DFT results

The fluorine interstitial (F_i) in low quartz (SiO2) (charge 0, spin 1/2, about C1 symmetry, nucleus: O with 2 Si at 1.61 to 1.62 Å, 2.21 Å from the atom with the most spin) was studied in DD-PBE0 on HSE06 geometries, where its ¹⁷O isotropic hyperfine coupling constant equals -70.6 MHz, its ¹⁷O anisotropic hfi parameter (A∥ − a)/2 equals -18.0 MHz, its nuclear quadrupole coupling constant of ¹⁷O equals -5.54 MHz and its integrated spin magnetization in the atom's Voronoi volume equals 0.098 electrons.